Calculated properties

## hexagonal HfZr5Al3 [P63/mcm, #193]
r2SCAN meta-GGA results
wavelength at the reflectance minimum: 500 nm
reflectance at the dip: 48 %

## tetragonal Nb2Rh9Pd [P4/mmm, #123]
r2SCAN meta-GGA results
wavelength at the reflectance minimum: 450 nm
reflectance at the dip: 65 %

## Ca3Zn3In8 [Immm]
r2SCAN meta-GGA results
wavelength at the reflectance minimum: 670 nm
reflectance at the dip: 67 %

## tetragonal La5RhAg4 [P4/mmm, #123]
r2SCAN meta-GGA results
wavelength at the reflectance minimum: 650 nm
reflectance at the dip: 46 %

## TiTaBi [P4/nmm]
r2SCAN+rVV10 results
wavelength at the reflectance minimum: 600 nm
reflectance at the dip: 42 %

## tetragonal SrPdAlSi2 [I-4m2, #119]
r2SCAN meta-GGA results
wavelength at the reflectance minimum: 590 nm
reflectance at the dip: 41 %

## tetragonal TaRh2 [I41/amd, #141]
r2SCAN meta-GGA results
wavelength at the reflectance minimum: 480 nm
reflectance at the dip: 58 %

## Sr4Bi2N [Cmmm]
r2SCAN+rVV10 results
wavelength at the reflectance minimum: 650 nm
reflectance at the dip: 20 %

## Ca2Cu3 [Immm]
r2SCAN meta-GGA results
wavelength at the reflectance minimum: 440 nm
reflectance at the dip: 49 %

## tetragonal Y4Mg [I4/mmm, #139]
r2SCAN meta-GGA results
wavelength at the reflectance minimum: 660 nm
reflectance at the dip: 46 %

## trigonal ordered Ba0.5Sr0.5CuGe [P-3m1, #164]
r2SCAN meta-GGA results
wavelength at the reflectance minimum: 400 nm
reflectance at the dip: 16 %

## tetragonal copper manganite [I41/amd, #141]
r2SCAN+U results
wavelength at the reflectance minimum: 490 nm
reflectance at the dip: 9 %

## HgOsO4 [C2/c]
r2SCAN+rVV10 results
wavelength at the reflectance minimum: 460 nm
reflectance at the dip: 13 %

## tetragonal YRuPd2B [P4/mmm, #123]
r2SCAN meta-GGA results
wavelength at the reflectance minimum: 650 nm
reflectance at the dip: 51 %

## hexagonal TbRhIn [P-62m, #189]
r2SCAN meta-GGA results
wavelength at the reflectance minimum: 610 nm
reflectance at the dip: 45 %

## MgAu3Zn2 [Cmmm]
r2SCAN meta-GGA results
wavelength at the reflectance minimum: 650 nm
reflectance at the dip: 71 %

## tetragonal YbFe2Si2 [I4/mmm, #139]
r2SCAN meta-GGA results
wavelength at the reflectance minimum: 440 nm
reflectance at the dip: 37 %

## orthorhombic VMoB [Pnma, #62]
r2SCAN meta-GGA results
wavelength at the reflectance minimum: 420 nm
reflectance at the dip: 51 %

## cubic TiNi4Ir [F-43m, #216]
r2SCAN meta-GGA results
wavelength at the reflectance minimum: 670 nm
reflectance at the dip: 61 %

## rhombohedral Li8InO6 [R-3, #148]
r2SCAN meta-GGA results
wavelength at the reflectance minimum: 690 nm
reflectance at the dip: 1 %

## tetragonal Y2CuAg3 [P4mm, #99]
r2SCAN meta-GGA results
wavelength at the reflectance minimum: 720 nm
reflectance at the dip: 46 %

## CaPtSn3 [I4mm]
r2SCAN meta-GGA results
wavelength at the reflectance minimum: 700 nm
reflectance at the dip: 54 %

## Fe7Ni2 [P-3m1]
r2SCAN meta-GGA results
wavelength at the reflectance minimum: 400 nm
reflectance at the dip: 51 %

## rhombohedral Sc4Pd2ZnIn [R-3m, #166]
r2SCAN meta-GGA results
wavelength at the reflectance minimum: 400 nm
reflectance at the dip: 32 %

## cubic MnFeRuGe [F-43m, #216]
r2SCAN meta-GGA results
wavelength at the reflectance minimum: 550 nm
reflectance at the dip: 49 %

## Ag4Zn3Al2 [P-1]
r2SCAN meta-GGA results
wavelength at the reflectance minimum: 560 nm
reflectance at the dip: 66 %

## Hf2ZrNi9 [P4/mmm]
r2SCAN meta-GGA results
wavelength at the reflectance minimum: 480 nm
reflectance at the dip: 58 %

## hexagonal YNiSn [P-62m, #189]
r2SCAN meta-GGA results
wavelength at the reflectance minimum: 500 nm
reflectance at the dip: 43 %

## rhombohedral Pt3Te8 [R-3, #148]
r2SCAN+rVV10 results
wavelength at the reflectance minimum: 520 nm
reflectance at the dip: 52 %

## TiMoAl6 [P4/mmm]
r2SCAN meta-GGA results
wavelength at the reflectance minimum: 580 nm
reflectance at the dip: 48 %

## orthorhombic BaAuSn4 [Cmcm, #63]
r2SCAN meta-GGA results
wavelength at the reflectance minimum: 660 nm
reflectance at the dip: 62 %

## tetragonal Y2Pt2Ag [P4/mbm, #127]
r2SCAN meta-GGA results
wavelength at the reflectance minimum: 530 nm
reflectance at the dip: 43 %